DFT results

Compound & Symmetry & System & Theory & Remark & Result & measured \\
\hline
Ag₂Cl₃Cs₃I₂ & I4/mmm & - & PET-OMat-S (machine-learned potential) & - & E_form -1.35 eV atom⁻¹ & - \\
MoNi₂Si₃ & R3m & Nb-for-Mo substitution, 1 of 4 replaced & r²SCAN & - & substitution energy E_sub -0.95 eV & - \\
Ag₁₁Al₁₈Ca₁₂Pd & Cm & - & r²SCAN & - & DOS near EF (about ±0.4 eV) 0.447 states/eV per atom & - \\
ZnS & P3m1 & C substituting for S (site 8 of 8), 1 in 24 & RS-DDH & doubtful: the moment doesn't fit the electron count, so bands are partly filled on this k-mesh & theoretical widest DOS gap near the Fermi level EF 2.018 eV; theoretical HOMO-LUMO gap 0.000 eV; total magnetic moment per cell 1 Bohr magnetons; highest spin magnetic moment among all atomic sites 0.467 Bohr magnetons & undoped ZnS (phase not stated): band gap = 3.68 eV (300 K) \\